Computed values

r²SCAN+rVV10 predicts that FeTaTe2 (P21/c) has a work function W of the 2D sheet of 4.34 eV, a monolayer total magnetic moment of 2 μB per formula unit, a monolayer thickness excluding van der Waals radii of 4.55 Å, a bulk interlayer spacing of 7.43 Å and a distance of closest approach between atoms of different layers of 3.93 Å.
r²SCAN+rVV10 predicts that monoclinic TiSnSe$_4$ (titanium tin selenide) (P2/m, #10) has a work function W of the 2D sheet of 6.00 eV, a monolayer thickness excluding van der Waals radii of 3.11 Å, a bulk interlayer spacing of 6.13 Å and a distance of closest approach between atoms of different layers of 3.63 Å.
r²SCAN+rVV10 gives monoclinic TaVS$_4$ (tantalum vanadium sulfide) (P2/m, #10) a work function W of the 2D sheet of 5.82 eV, a monolayer thickness excluding van der Waals radii of 2.95 Å, a relaxation strain of the exfoliated layer of 0.0 %, a bulk interlayer spacing of 5.98 Å and a distance of closest approach between atoms of different layers of 3.56 Å.
r²SCAN+rVV10 gives CrTa2Te6 (P-1) a work function W of the 2D sheet of 4.75 eV, a monolayer total magnetic moment of 0.55 μB per formula unit, a monolayer thickness excluding van der Waals radii of 3.82 Å, a relaxation strain of the exfoliated layer of 0.0 %, a bulk interlayer spacing of 6.94 Å and a distance of closest approach between atoms of different layers of 3.91 Å.
r²SCAN+rVV10 gives monoclinic UHf$_2$S$_6$ (uranium hafnium sulfide) (C2/m, #12) a work function W of the 2D sheet of 5.34 eV, a monolayer total magnetic moment of 2 μB per formula unit, a monolayer thickness excluding van der Waals radii of 2.87 Å, a relaxation strain of the exfoliated layer of 0.0 % and a bulk interlayer spacing of 5.92 Å.
r²SCAN+rVV10 gives rhombohedral manganese ditelluride (R$\bar{3}$m, #166) a work function W of the 2D sheet of 4.86 eV, a monolayer total magnetic moment of 3.08 μB per formula unit, a monolayer thickness excluding van der Waals radii of 3.15 Å, a relaxation strain of the exfoliated layer of -4.0 %, a bulk interlayer spacing of 6.43 Å and a distance of closest approach between atoms of different layers of 3.36 Å.
r²SCAN+U+rVV10 predicts that ZnNi2O3(O2) (Pmmn) has a work function W of the 2D sheet of 5.67 eV, a monolayer total magnetic moment of 4 μB per formula unit, a monolayer thickness excluding van der Waals radii of 3.20 Å, a bulk interlayer spacing of 5.57 Å and a distance of closest approach between atoms of different layers of 2.83 Å.
r²SCAN+rVV10 predicts that rhombohedral CrP$_2$Se$_6$ (R3, #146) has a work function W of the 2D sheet of 6.01 eV, a monolayer total magnetic moment of 2 μB per formula unit, a monolayer thickness excluding van der Waals radii of 3.37 Å, a relaxation strain of the exfoliated layer of 0.0 %, a bulk interlayer spacing of 6.65 Å and a distance of closest approach between atoms of different layers of 3.83 Å.